DFT results

| Crystal | Theory | Remark | E_m of the substitutional In–Ru vacancy pair along [1-210] [eV] | E_m of the substitutional In–Ru vacancy pair along [10-1-1] [eV] |
|---|---|---|---|---|
| In diffusing along the (10-12)[1-210] STGB of hcp Ru | RPBE | the same calculation in r2SCAN missed its lab check | 2.46 | 3.11 |